Computed values

At the DFT (PBEsol) level, a (11-20)-oriented rhombohedral BaFNSr surface [R3m, No. 160] (d_slab = 3.8 Å) shows a theoretical smallest direct gap of 0.571 eV.
According to DFT (PBE), a W_V center in hexagonal SbSe₄V [P-6m2, No. 187] (+2% biaxial strain in the (0001) plane (indexed on the ordered cell), 1 in 4) has a density of states within about 0.4 eV of the Fermi level of 0.534 states/eV per atom, a spin polarisation near the Fermi level of -13.45 % and a largest spin moment on one atom of 1.159 μB.
At the DFT (PBE) level, monoclinic O₄TiV [Pc, No. 7] shows a lattice constant a of 5.493 Å, a lattice constant b of 4.607 Å, a lattice constant c of 5.454 Å, a density of 4.322 g/cm³, a mean distance to the nearest neighbour of 1.845 Å and a β of the conventional cell of 115.0 °.
At the HSEsol level, a sheet of BAs (remark: doubtful: differences from other cells or methods may come from unequal k-meshes, smearings or other settings) shows an electron affinity of 4.1 eV.
At the vdW-DF-C09 level, a V_S⁰ center in orthorhombic O₃Pb₂SSr₂ [Fmm2, No. 42] (32-atom supercell, elemental reference states) shows a formation energy of 3.3 eV.
In experiments on AlP (F-43m), the band gap is 2.41 eV (adamantine, 300 K). At the DFT-LDA level, zinc-blende aluminium phosphide shows a theoretical band gap of 1.4 eV.
According to r2SCAN+D3(BJ), monoclinic Ge₂SSe₃ [C2, No. 5] has a mean electron effective mass of 0.56 m_e.
According to DFT (PBE), a Zn_La⁰ center in rhombohedral La₂O₆TiZn [R-3, No. 148] (30-atom supercell, elemental reference states) has a formation energy of 7.7 eV.
According to DFT (PBEsol), a V_Ti⁰ center (next to 4 C and 2 N) in tetragonal CNTi₂ [P4/mmm, No. 123] (+1% biaxial strain in the (001) plane, 32-atom supercell) has a mean outward shift of the defect site's first shell of neighbours of 0.056 Å and a largest shift of a host atom of 0.071 Å.
At the HSE06+D4 level, InAs (indium(III) arsenide) shows a theoretical gap between filled and empty levels of 0.137 eV.
According to r2SCAN meta-GGA, P substituting for O (4-fold site) in hexagonal La2O3 [P-3m1] (5.56% P) has a net spin moment of the cell of 1 μB and a largest spin moment on one atom of 0.451 μB.
According to r2SCAN+D3(BJ), a two-dimensional crystal of monoclinic O₆Sn₅Zn [Pm, No. 6] (number of layers: 2) has a mean distance to the nearest neighbour of 2.124 Å, a height between the outermost atoms of 7.345 Å and a mean spacing of the layers of 4.854 Å.